the aqueous equilibrium [Au(SO4)(H2O)]⁻ + SO4²⁻ ⇌ [Au(SO4)2]³⁻ + H2O (ligand, in any protonation state: sulfate) was studied in r²SCAN-D4/SMD//B3LYP-D4 with no outer waters (remark: the same calculation in ωB97M-V/SMD missed its lab check; the method's mean absolute error on like measurements is 10.1 log units), where its log10 of the association constant at 25 °C equals 6.9.
An N atom (in C8H24N4Ta; bonded to 2 C and Ta; N-C 1.45 to 1.46 Å, N-Ta 1.96 Å; one of 2 alike) of the adsorbed product of the step Ta(NMe2)5 → Ta(NMe2)4* + NMe2* on bare Ge(100) p(2×2) surface with tilted dimers (surface concentration Γ = 0.78 nm⁻²) was studied in HSE06 ΔSCF on r²SCAN+rVV10 geometries (remark: not checked against measurements; the product may have lower forms), where its shift of the N 1s binding energy relative to N bonded to 2 C and Ta in gaseous Ta(NMe2)5, mean over 5 alike atoms equals 0.41 eV.
Within HSE06 ΔSCF on r²SCAN+rVV10 geometries, an O atom (bonded to N of the surface; accepting an H bond from O) of reacted O3 (split into O2 (on Si) and H2NO (with NH2 from the slab, with no bond to the surface)) on amorphous Si2N2O slab with 1.7 NH2/nm², 3.4 OH/nm² and 3.4 NH/nm² on its surface (surface concentration Γ = 0.85 nm⁻²) (remark: its lab check passed, but had no case like this; one small patch, and a learned potential made the glass; the surface is metastable, as it has a lower form; other products may be lower; less sure, as electrons probably drifted into a level that the hole pulls down) is found to have a binding energy E_b of the oxygen 1s level with respect to the vacuum level of the surface without adsorbates (calibrated to one measured line) of 538.64 eV and an O 1s chemical shift referenced to the substrate's own O 1s line of 2.32 eV.
Within r²SCAN on HSE06 geometries, a nearest-neighbor N_O–Ga_Mg pair in magnesium monoxide (charge -1, spin 1/2, about C4v symmetry, nucleus: Mg with 1 N at 2.08 Å and 5 O at 2.12 to 2.13 Å, 3.98 Å from the atom with the most spin) (remark: this charge is never the stable one) is found to have a ²⁵Mg NQCC of -5.71 MHz and a net spin within the atom's Voronoi cell of 0.011 electrons.